Compound	Space group	Case	Theory	Remark	Result
Ti4GeC2P	P-6m2	neutral C vacancy, 32-atom cell, from the pure elements	DFT-PBEsol	-	defect formation enthalpy ΔHf 2.79 eV
(111) CmPd3 surface	Pm-3m, no. 221	7.1 Å film	DFT-HSE06	not the ground state	density of electronic states g(E) within roughly 0.2 eV on either side of the Fermi level 0.223 states/eV per atom; spin polarisation near the Fermi level 16.09 %; largest atomic spin magnetic moment 6.835 μ_B
(010) HfSnGe2O8 surface	Imm2, no. 44	9.9 Å film	DFT-HSE06	-	surface energy per unit area 1.01 J m-2
SiSbTe3	R-3, no. 148	nanosheet, 1 layer	vdW-DF2	doubtful: it includes the strain energy of another functional's geometry	enthalpy of formation 0.05 eV atom⁻¹